DFT results

MgCo2(PO4)2 [No. 15] | r²SCAN+U | net moment: 0.23 μB/atom
V3CoRh6 [No. 11] | r2SCAN | net moment: 0.01 μB/atom